- Sn3Te4 (tin telluride) (R-3m, #166): r2SCAN, from the Fermi surface average plasma frequency (r2SCAN) 3.54 eV
- Mg3MoO6 (R3): DFT-HSE06 theoretical bandgap 3.85 eV
- NH4WO3 (P-4m2), compare: mixture: BEEF-vdW BEEF-vdW formation energy -1.014 eV per atom, BEEF-vdW ensemble standard deviation of the formation energy 0.167 eV per atom, spread in the energy relative to the mixture of competing phases 69 meV per atom, fraction of the ensemble in which it is lower in energy than the mixture of competing phases 9 %
- W4FeB4 (tungsten iron boride) (C2/m, #12): DFT-PBEsol bulk modulus K 362 GPa
- ZrN (zirconium nitride) (P6_3/mmc, #194): DFT-PBEsol heat of formation -1.92 eV per atom [measured: ZrN (cubic, Fm-3m): formation enthalpy = -368.2 kJ/mol (298 K)]
- B1 O3 Rh1 (R-3c, #167), temperature: 300, mass of: Rh, mass: 27.0: Boltzmann equation in r2SCAN, with Rh's mass set to 27 off-diagonal share of the phonon thermal conductivity at 300 K from r2SCAN Boltzmann transport with one atomic species assigned a different mass 0.86 %, 4-phonon to total scattering rate ratio τ_4ph⁻¹/τ_tot⁻¹ for heat-carrying modes with one element's mass rescaled (phonon BTE, r2SCAN, 300 K) 5.1 %, κ-weighted median phonon MFP at 300 K with mass substitution on one element (Boltzmann transport, r2SCAN meta-GGA) 75.9 nm, a-axis lattice thermal conductivity κ_lat at 300 K with mass substitution on one element (r2SCAN, phonon BTE) 70.47 W/m-K, b-axis lattice thermal conductivity at 300 K (BTE, r2SCAN) with the atomic mass of one element changed 70.47 W/m-K, lattice thermal conductivity along the c axis at 300 K (BTE, r2SCAN, one element's mass modified) 75.76 W/m-K
- C1 N1 Nb1 Zr1 (P4/mmm, #123), spin-orbit: if heavy: anisotropic Eliashberg theory in r2SCAN Tc (anisotropic Eliashberg, r2SCAN, any SOC correction included) 13.4 K
- Br2 Ge1(201) surface (P4_2/mnm, #136): DFT-r2SCAN E_surf 0.04 J/m^2
- MnB (manganese boride) (Cmcm, #63): DFT-r2SCAN heat of formation -0.46 eV per atom [measured: MnB (Pnma): formation enthalpy = -75.31 kJ/mol (298 K)]
- 4H-ZnS: DFT-r2SCAN bulk modulus K 78 GPa [measured: ZnS (zincblende, F-43m): bulk modulus = 77.6 GPa]
- Al2BiSb2 (aluminum bismuth antimonide) (P3m1, #156): DFT-r2SCAN heat of formation -0.20 eV per atom
- As2 Cl2 Mg1 (R-3m, #166): HSE06+D3 theoretical bandgap 2.34 eV